DFT results

r²SCAN+rVV10 predicts that neutral Cu in an interstitial position (Cu_{i}) in orthorhombic Ge7C [Imm2] (32-atom cell, C-rich) has a defect formation energy of 1.12 eV. r²SCAN+D3(BJ)-ATM gives a neutral Si interstitial (Si_{i}) in trigonal Ti10Si7 [P-31m] (34-atom cell, Si-rich) a defect formation energy of -0.42 eV. PBEsol+SOC predicts that a neutral Po vacancy (V_{Po}) in tetragonal NaLiPo [P4/nmm] (24-atom cell, from the pure elements) (remark: doubtful: it includes the strain energy of another functional's geometry) has a defect formation energy of 2.94 eV. r2SCAN predicts that a neutral C vacancy (V_{C}) (next to 1 Hf and 5 Ti) in tetragonal HfTiC2 [P4/nmm] (32-atom cell, from the pure elements) has a defect formation energy of 1.31 eV. PBEsol predicts that a neutral Re vacancy (V_{Re}) in cubic double perovskite Ba2ZnReO6 (40-atom cell, from the pure elements) (remark: doubtful) has a defect formation energy of 8.07 eV. PET-MAD-S 1.6 (machine-learned potential) predicts that a neutral Mg vacancy (V_{Mg}) in orthorhombic Sr5MgZn2 [Fmmm] (32-atom cell, from the pure elements) has a defect formation energy of 0.51 eV. LDA predicts that neutral antisite W on the Mo sublattice (W_{Mo}) (site 2 of 3) in monoclinic WMo3Se2Te6 [Cm] (24-atom cell, from the pure elements) (remark: doubtful: it includes the strain energy of another functional's geometry) has a defect formation energy of 0.59 eV. HSE06 predicts that a neutral Ge vacancy (Vac_{Ge}) in A15-type V3Ge (32-atom cell, V-rich) (remark: doubtful: it includes the strain energy of another functional's geometry) has a defect formation energy of 3.66 eV. r2SCAN predicts that neutral antisite W on the Ir sublattice (W_{Ir}) in orthorhombic IrWO5 [Amm2] (28-atom cell, from the pure elements) has a defect formation energy of -5.42 eV. HSE06 gives a neutral Te vacancy (V_{Te}) (site 2 of 5) in trigonal Cd2Zn4SeTe5 [P3m1] (36-atom cell, from the pure elements) (remark: doubtful: it includes the strain energy of another functional's geometry) a defect formation energy of 3.29 eV. r2SCAN gives a neutral Ca vacancy (V_{Ca}) (site 3 of 3) in tetragonal BaCa6Mg2 [P4/mmm] (36-atom cell, from the pure elements) a defect formation energy of 1.14 eV. r2SCAN predicts that a neutral Y vacancy (V_{Y}) (16-fold site) in monoclinic YRh2Pt [C2/m] (36-atom cell, from the pure elements) has a defect formation energy of 4.53 eV. PET-OMat-S (machine-learned potential) gives a neutral Ga vacancy (V_{Ga}) in triclinic GaAsS3Se [P1] (36-atom cell, from the pure elements) a defect formation energy of 2.60 eV. r2SCAN gives a neutral P vacancy (4-fold site) in Y2Ir4CuP3 [P-4m2] (40-atom cell, from the pure elements) a defect formation energy of 3.00 eV. r2SCAN predicts that a neutral Ti vacancy (V_{Ti}) (next to 7 Rh and 1 Ti) in rhombohedral Ti4Rh3 [R-3] (28-atom cell, Rh-rich) has a defect formation energy of 0.71 eV. PET-OMat-S (machine-learned potential) gives a neutral As vacancy (V_{As}) (next to 1 B) in monoclinic AlB6P5As2 [Cm] (42-atom cell, from the pure elements) a defect formation energy of -1.14 eV.